Simulation summary

1. Pd5Ga (P-62m): PET-MAD-S 1.6 (machine-learned potential) lowest optical phonon frequency at Γ (imaginary shown as negative) 74.56 cm-1
2. Ga7N2P5 (R3m): r²SCAN lowest optical phonon frequency at Γ (imaginary shown as negative) 48.16 cm-1
3. AlB3P2As2 (P3m1), -1% equibiaxial strain in (0001): r²SCAN lowest optical phonon frequency at Γ (imaginary shown as negative) 73.89 cm-1
4. MnNi2 (Fd-3m): HSE06 (remark: not the ground state) lowest optical phonon frequency at Γ (imaginary shown as negative) 150.7 cm-1
5. Ti3Mo2Co (P4/mmm): PET-OMat-S (machine-learned potential) lowest optical phonon frequency at Γ (imaginary shown as negative) 77.59 cm-1
6. InAsO4 (Cmcm): PET-OMat-S+D3(BJ) (machine-learned potential) lowest optical phonon frequency at Γ (imaginary shown as negative) 77.14 cm-1, directionally averaged lattice thermal conductivity κL at 300 K 8.460 W m-1 K-1, mean phonon thermal conductivity κph at 300 K, excluding phonon-isotope scattering 8.468 W m-1 K-1
7. Ag2CuSn (Imm2): PET-OMat-S (machine-learned potential) lowest optical phonon frequency at Γ (imaginary shown as negative) 81.03 cm-1
8. Ba2AlNbO6 (barium aluminum niobate) (Fm-3m): MACE-MPA-0 (machine-learned potential) lowest optical phonon frequency at Γ (imaginary shown as negative) 130.3 cm-1